DFT results

Compound  Symmetry  Functional  Spin magnetization μ₀M [T]
TiCrB4  P6/mmm  r²SCAN+SOC  0.47